First-principles data

Formula; Symmetry; System; Functional; Result
ordered InSe0.5S0.5; P63mc, no. 186; nanosheet, 2 layers; rVV10; electron affinity χ 4.94 eV
WAl5; P6322, no. 182; vanadium at the aluminum position (site 1 of 3), 1 in 40; r2SCAN; "a-axis lattice constant 4.863 Å; unit-cell edge length c 8.823 Å; average bond length at the dopant site (12 nearest neighbors) 2.767 Å; relative variation of the volume per atom -0.345 %"
Sr2In3Bi2(100) surface; C2/m, no. 12; 16.8 Å film; HSE06; calculated band gap 0.00 eV
Ba2Pt; -; (11-20) thin film, about 9 Å thick, with Co for the outermost Pt; HSE06; calculated band gap 0.00 eV